First-principles data

Q: What does QSGW with the vertex give for Cu2ZnSnTeSe3 in Cm?
A: The least direct gap by QSGW with the vertex is 0.64 eV.

Task: estimate the DFT-r2SCAN result for the (01-12) surface of AgIrS2 in R-3m.
Answer: surface energy 0.73 J/m²

Task: estimate the r²SCAN+rVV10 result for Bi2SeS2 in Pnma.
Answer: density 6.99 g/cm³, energy above competing phases 13 meV/atom and cohesive energy 3.20 eV/atom

Q: What does DFT-r2SCAN give for Zr4Ga3Ge in Pmma?
A: The surface energy of the lowest termination of the easiest face is 1.24 J/m² and the work function of the lowest termination of the easiest face is 4.51 eV.

Task: estimate the DFT-r2SCAN result for raspite (PbWO4) in P21/c.
Answer: depth of the self-trapped hole's level 0.77 eV and hole self-trapping energy 0.074 eV

Task: estimate the DFT-r2SCAN result for the (131) surface of Ga5Ge in Cmmm.
Answer: work function 4.24 eV

Task: estimate the DFT-HSE06 result for LiVP4O12·6H2O in P-1.
Answer: theoretical band gap 3.80 eV

Q: What does DFT-HSE06 give for BaPd(NO2)4·H2O in P21/c?
A: The theoretical least direct gap is 3.87 eV.

Task: estimate the DFT-r2SCAN result for Ca4PtGa3 in Amm2.
Answer: density 4.60 g/cm³, energy above competing phases 46 meV/atom, cohesive energy 3.46 eV/atom and states at Fermi level 0.72 per eV per atom

Q: What does DFT-r2SCAN give for BaInF5 in P212121?
A: The mean surface energy of the equilibrium shape is 0.396 J/m², the share of the equilibrium shape on its main form of face is 58 %, the flatness of the equilibrium shape is 1.23, the elongation of the equilibrium shape is 1.24, the sphericity of the equilibrium shape is 0.84 and the formation energy of a 5 nm particle is -3.366 eV per atom.

Task: estimate the r²SCAN+rVV10 result for Cd8Zn23AuTe32 in P-42m.
Answer: volume 29.7 Å³ per atom

Task: estimate the r²SCANh result for In8Al23BP32 in P-42m.
Answer: theoretical band gap 2.43 eV